MnFe₃PdNi₃ (P4mm, #99) / PBE / maximum local spin moment: 3.476 Bohr magnetons
Li2CdMn3O8 (R-3m), +3% biaxial strain in the (11-20) plane / PBE / maximum local spin moment: 2.513 Bohr magnetons / strain-induced change in total energy: 11.27 meV per atom / direction-averaged in-plane stress σ_ip (positive for tension): 5.099 GPa